DFT results

Task: estimate the DFT (PBE) result for CoPdB$_2$ (Pmn2$_1$) (with the lattice vectors of FeCoB$_2$).
Answer: mean distance to the closest neighbouring atom 1.926 angstrom and ⟨d$_{NN}$⟩ (Pd site, 7-fold coordination) 2.238 angstrom

Task: estimate the DFT (PBE) result for Al$_8$NiLa$_2$ (P4/mmm) (sheared by +3.38% between the [001] and [110] axes).
Answer: mean distance to the closest neighbouring atom 2.808 angstrom, d$_{min}$(Al–first shell) 2.515 angstrom and maximum first-shell bond length around aluminum 3.254 angstrom

Task: estimate the DFT (PBEsol) result for Hf$_2$V$_4$C$_5$ (R-3m) (with the lattice vectors of Al$_4$Hf$_2$C$_5$).
Answer: mean distance to the closest neighbouring atom 2.068 angstrom and ⟨d$_{NN}$⟩ (V site, 4-fold coordination) 2.007 angstrom

Q: What does DFT (PBE) give for L1₁-ordered PtCu (with the lattice vectors of NiPt)?
A: The mean distance to the closest neighbouring atom is 2.640 angstrom and the ⟨d$_{NN}$⟩ (Cu site, 12-fold coordination) is 2.678 angstrom.

Task: estimate the DFT (PBEsol) result for Al$_7$Co (P2/m) (under biaxial strain of +3% in the (001) plane, other dimensions fixed).
Answer: mean distance to the closest neighbouring atom 2.685 angstrom, d$_{min}$(Al–first shell) 2.578 angstrom and maximum first-shell bond length around aluminum 2.993 angstrom

Task: estimate the DFT (PBEsol) result for MoWNbSi$_6$ (Fmm2) (under biaxial strain of +1.6% in the (001) plane, other dimensions fixed).
Answer: mean distance to the closest neighbouring atom 2.624 angstrom, d$_{min}$(Si–first shell) 2.612 angstrom and maximum first-shell bond length around silicon 2.697 angstrom

Task: estimate the PBE+D3(BJ) result for YTe$_3$ (yttrium tritelluride) (Cmcm) (sheared by +4.5% between the [010] and [001] axes).
Answer: mean distance to the closest neighbouring atom 3.086 angstrom, d$_{min}$(Te–first shell) 3.023 angstrom and maximum first-shell bond length around tellurium 3.305 angstrom

Q: What does DFT (r2SCAN) give for PbGe$_7$ (Pmm2) (sheared by +1.5% between the [100] and [010] axes)?
A: The mean distance to the closest neighbouring atom is 2.493 angstrom, the d$_{min}$(Ge–first shell) is 2.447 angstrom and the maximum first-shell bond length around germanium is 2.691 angstrom.

Task: estimate the DFT (PBEsol) result for MoB$_2$ (molybdenum diboride) (P6/mmm) (with the lattice vectors of MnB$_2$).
Answer: mean distance to the closest neighbouring atom 1.899 angstrom and ⟨d$_{NN}$⟩ (Mo site, 12-fold coordination) 2.247 angstrom

Task: estimate the DFT (PBE) result for Ni2Ge (P63/mmc) (on the lattice of Pd2Ge).
Answer: mean distance to the closest neighbouring atom 2.611 angstrom and average first-shell bond length around the Ni site 2.801 angstrom

Task: estimate the DFT (PBEsol) result for a 2D slab of NbHfTe$_4$.
Answer: mean distance to the closest neighbouring atom 2.812 angstrom, z$_{max}$ − z$_{min}$ of the atomic positions 3.661 angstrom, cell length a 3.734 angstrom, lattice parameter b 6.492 angstrom and ⟨d$_{NN}$⟩ (Te site, 3-fold coordination) 2.823 angstrom

Task: estimate the DFT (PBEsol) result for a sheet of ZrMoSe4 (+2% uniaxial strain in its plane, at right angles to a shortest lattice vector, other dimensions held).
Answer: mean distance to the closest neighbouring atom 2.573 angstrom, z$_{max}$ − z$_{min}$ of the atomic positions 3.411 angstrom, d$_{min}$(Zr–first shell) 2.644 angstrom and maximum first-shell bond length around zirconium 2.727 angstrom